| compound | system | theory | remark | result |
|---|---|---|---|---|
| an O vacancy holding one H in amorphous In-Si oxide (In:Si = 14:1) | mean over sites | DD-PBE0 + transition-state theory with r2SCAN prefactors | a learned potential made the glass; not checked against measurements; in r2SCAN it would probably ionise first at some sites | log10 of the hop rate (s⁻¹) for the lowest-barrier jump of metal-bound H to form a hydroxyl, charge state +1, 100 °C -0.2; log10 of the hop rate (s⁻¹) for the lowest-barrier jump of metal-bound H to form a hydroxyl, charge state +1, 250 °C 3.6; log10 of the hop rate (s⁻¹) for the lowest-barrier jump of metal-bound H to form a hydroxyl, charge state +1, 400 °C 5.8 |
| vapor-phase conversion of GeH(CH3)3 and Al(CH3)3 into Ge(CH3)4 and AlH(CH3)2 by exchange of ligands | - | ωB97M-V//ωB97X-D3(BJ) | not checked against measurements | ΔH of reaction at 298 K 10.6 kJ mol⁻¹; ΔG of reaction at 100 °C and 1 bar 13.5 kJ mol⁻¹; ΔG of reaction at 200 °C and 1 bar 14.0 kJ mol⁻¹; ΔG of reaction at 300 °C and 1 bar 14.3 kJ mol⁻¹; ΔG of reaction at 400 °C and 1 bar 14.6 kJ mol⁻¹ |